We ran r2SCAN on AsCaN [#11] (remark: without LO-TO splitting) and found that its maximum zone-center phonon frequency (no LO-TO splitting) is 758 cm-1.
We ran r2SCAN+rVV10 on Ag2MnSnS4 [I-42m] and found that its net magnetization is 0.00 μ_B/atom.
We ran MS1 on ordered AuGa0.25Al0.75 [#123] (on the lattice of Rh4GaAl3) and found that its density of states N(E) averaged over approximately EF ± 0.2 eV is 0.287 states/eV per atom.
We ran HISS on BaB2ZrS3O3 [P1] and found that its calculated direct band gap is 4.041 eV.